| Formula | Symmetry | Theory | Modulus of rigidity (G) [GPa] | E [GPa] |
|---|---|---|---|---|
| Mn2Sn3O8 | C2/m, monoclinic | r²SCAN+U | 44 | 119 |
| Y2AgTe | Cmcm | r²SCAN+rVV10 | 30 | 79 |
| LiCo2Ge | Fm-3m, cubic | r²SCAN | 105 | 249 |
| Pd8Te | I4/mmm, tetragonal | r²SCAN | 30 | 86 |
| brownmillerite-type Sr2In2O5 | - | r²SCAN+rVV10 | 46 | 122 |
| Lu2Cu2Ag | P4/mbm, tetragonal | r²SCAN | 20 | 56 |
| PbTa3S6 | P63/mcm, hexagonal | r²SCAN | 45 | 112 |
| Ca3Cu2Zn2P4 | P-3m1, trigonal | r²SCAN+rVV10 | 55 | 135 |
| SrZn4Ge3 | P4/mmm, tetragonal | r²SCAN | 32 | 82 |
| RhPt2 | Immm | r²SCAN | 99 | 261 |
| In2BiSe | I41/amd, tetragonal | r²SCAN+rVV10 | 25 | 65 |
| Ni3V2O8 | Cmce | r²SCAN | 72 | 185 |
| HfNbSi | P4/nmm, tetragonal | r²SCAN | 52 | 141 |
| Tb3Pt4Si4 | Immm | r²SCAN | 84 | 213 |
| Y3MnNi8 | R3m | r²SCAN | 53 | 140 |
| stannite-type Cu2MgSnSe4 | - | r²SCAN | 22 | 59 |
| Y4ZrN5 | C2/m, monoclinic | r²SCAN | 139 | 334 |
| Nb3S2 | I4/mmm, tetragonal | r²SCAN | 49 | 118 |
| La4Ge3 | I-43d, cubic | r²SCAN+rVV10 | 32 | 80 |
| MgV3O9 | C2/c, monoclinic | r²SCAN | 18 | 44 |
| Ir3Si5 | P21/c, monoclinic | r²SCAN | 119 | 298 |
| Pt7InGe2 | I4/mmm, tetragonal | r²SCAN | 57 | 158 |
| Nb3Cu2 | I4/mmm | PBEsol | 62 | 167 |
| larsenite (PbZnSiO4) | - | r²SCAN | 34 | 86 |